DFT results

When a substitutional gold dopant in Ag (silver) [Fm-3m, cubic] (doped with 12.5% gold) is calculated with PBE+D3(BJ) (remark: doubtful: the k-mesh, or the interpolation on it, may be too coarse), the mean density of states in a window of roughly ±0.4 eV centred on EF is 0.287 states/eV per atom.

When a neutral aluminum self-interstitial in titanium niobium aluminum carbide (TiNbAlC) [P-3m1, trigonal] (32 atoms/cell) is calculated with DFT-LDA, the mean density of states in a window of roughly ±0.4 eV centred on EF is 0.373 states/eV per atom.

We ran GGA-PBE on L12 Ag3Au [Pm-3m] and found that its mean density of states in a window of roughly ±0.4 eV centred on EF is 0.273 states/eV per atom.

We ran r2SCAN meta-GGA on C14 Laves phase BaMg2 and found that its mean density of states in a window of roughly ±0.4 eV centred on EF is 0.773 states/eV per atom.